According to r2SCAN, CaZnAl (space group C2/m) has a DOS near E_F (about ±0.2 eV) of 0.429 states/eV per atom, a direction-averaged Drude plasma frequency of 4.330 eV and a directionally averaged resistivity–mean free path product of 17.07 10⁻¹⁶ Ω m². According to PBEsol, CsKTiF6 (space group P312) (remark: doubtful) has a harmonic mean of the directional hole effective masses of 3.656 m_e. According to PBEsol, Sr₄SeTe₂S (space group Cmmm, orthorhombic) has an average volume per atom of 32 Å³/atom. According to PET-MAD-S 1.6 (machine-learned potential), ZnHfF6 (space group Fm-3m) has an average volume per atom of 16 Å³/atom. At the r2SCAN level, ZnCd₃SSe₂Te (space group Cm, monoclinic) (+3% uniaxial strain along [010]) (remark: without LO-TO splitting) shows a highest Γ-point phonon frequency of 265 1/cm. According to PBEsol, GaAlPSb (space group P3m1, trigonal) (remark: doubtful: the gap is so narrow that the bands may be inverted) has a harmonic mean of the directional hole effective masses of 0.161 m_e. According to rVV10, Sn3S5Se (space group P31m) (+1.5% biaxial strain in the (0001) plane) has a lowest Γ-point phonon frequency excluding acoustic modes (imaginary reported as negative) of 61.45 1/cm. At the r2SCAN level, NaRhTe2 (space group R-3m) (remark: doubtful) shows a ⟨ε_∞⟩ of 15.45 and a direction-averaged n(0) of 3.931.